First-principles data

* Al3AuIr2Zr3 (P-62m, no. 189): DFT (r2SCAN) nearest neighbours (Au–Al) 2.63 Å, nearest neighbours (Ir–Al) 2.68 Å, nearest neighbours (Zr–Ir) 2.82 Å
* In4IrLa2Ru (Amm2, no. 38): DFT (r2SCAN) mean interband ε2 from 800 to 2500 nm 22
* B2CuO6Sr2 (P21/c, no. 14): DFT (r2SCAN) magnetic moment 0.09 μB/atom
* BaMnO2Se (Cmcm, no. 63): DFT (r2SCAN) hole mass (along a) 0.84 m_e, hole mass (along c) 2.6 m_e, hole mass (along b) 6.0 m_e
* O2Pa2S2Se (R-3m, no. 166): r2SCAN+rVV10 shifted to the HSE06 gap refractive index at 589 nm (across c) 3.81, refractive index at 589 nm (along c) 3.53
* Cl10K4ORe2 (I4/mmm, no. 139): r2SCAN+rVV10 hole mass (in the ab plane) 6.9 m_e, hole mass (along c) 2.2 m_e
* CCo2La2Sn2 (C2/m, no. 12): DFT (r2SCAN) interband ε2 (3 eV) 12, interband ε2 (5 eV) 9.4
* IrNb6Pt (Pm-3, no. 200): DFT (r2SCAN) states at the Fermi level 0.88 per eV per atom
* Ca2Ni4Ga3Ge (P-4m2): DFT (r2SCAN) log moment slope with log volume 1.92, hydrostatic bulk modulus 97.9 GPa
* AlSe3Y (Pm, no. 6): r2SCAN+rVV10 shifted to the HSE06 gap refractive index at 589 nm (at 4° from a) 2.43, refractive index at 589 nm (along b) 2.56, refractive index at 589 nm (nearly perpendicular to the ab plane) 2.72
* Dy3Li4S8Sm (R-3m, no. 166): DFT (r2SCAN) electron mass (in the ab plane) 0.48 m_e, electron mass (along c) 0.60 m_e
* Sr3Ca3As4P2 (P-62m): r2SCAN+rVV10 field gradient Vzz (Sr) -2.25 ×10²¹ V/m², field gradient's asymmetry (Sr) 0.08, quadrupole coupling size (Sr) 16.6 MHz, highest NQR line (Sr) 2.76 MHz, field gradient Vzz (Ca) -1.16 ×10²¹ V/m², field gradient's asymmetry (Ca) 0.01
* C17H11Cl3N2O3 (P-1, no. 2): r2SCAN+rVV10 electrons per atom (filled shells, N 2p) 3.3, band centre from the valence band top (filled shells, N 2p) -4.85 eV, electrons per atom (filled shells, Cl 3p) 5.1, band centre from the valence band top (filled shells, Cl 3p) -3.14 eV
* CuHfZr4 (P4/mmm, no. 123): DFT (r2SCAN) electrons per atom (filled shells, Hf 5d) 3.0, band centre from the Fermi level (filled shells, Hf 5d) -1.50 eV, electrons per atom (filled shells, Zr 4d) 3.1, band centre from the Fermi level (filled shells, Zr 4d) -1.55 eV, electrons per atom (filled shells, Cu 3d) 9.6, band centre from the Fermi level (filled shells, Cu 3d) -3.53 eV
* Ag2STe (Cm, no. 8): r2SCAN+rVV10 shifted to the HSE06 gap calculated onset above band gap 0.75 eV, onset of direct absorption at 10 per μm 1.48 eV, direct absorption at 589 nm 31 per μm, efficiency of an ideal solar cell 0.5 μm thick by direct absorption 10.2 %
* Ag3Co(CN)6 (P-31m): DFT (r2SCAN) distance to the next valence band 0.00 eV